According to r2SCAN, a selenium atom occupying an oxygen lattice site in GaInZnO4 [R3m] (on the 3a site with 1 Ga + 3 Zn neighbours at a mean 1.98 Å) has a QTAIM charge of the Se atom with the defect in the +6 charge state of 2.05 e, a QTAIM charge of the Se atom with the defect in the +2 charge state of -0.04 e, a QTAIM charge of the Se atom with the defect in the +1 charge state of -0.56 e and a QTAIM charge of the Se atom with the defect in the 0 charge state of -0.87 e.